Calculated properties

[LDA on r²SCAN+rVV10 geometries] short-circuited Ir(111)/Hf0.5Zr0.5O2(111)/Ir(111) capacitor with the film in the ferroelectric Pca2_1 phase, 6 cation planes thick, ordered alloy, fcc Ir strained to fit the film, abrupt single-domain model, polarization counted from cubic fluorite, with 1/2 O added and 1/2 H added for each outermost cation at its top interface, polarized away from the top interface (remark: not checked against measurements; includes any change in the interface's reconstruction): interface hydroxylation energy vs. O2 and H2 at 0 K, without corrections = -2.76 eV per OH added
[spin-polarized r²SCAN+rVV10 on geometries relaxed without spin] RuAl/Hf0.5Zr0.5O2/RuAl capacitor (polar Pca2_1 (001) film, (110) electrodes, short-circuited), 8 cation planes thick, ordered alloy, CsCl-type RuAl strained to fit the film, abrupt single-domain model, polarization counted from cubic fluorite, with 1/2 O added and 1/2 H added for each outermost cation at its top interface, polarized away from the top interface (remark: not checked against measurements; includes any change in the interface's reconstruction): interface hydroxylation energy vs. O2 and H2 at 0 K, without corrections = -4.23 eV per OH added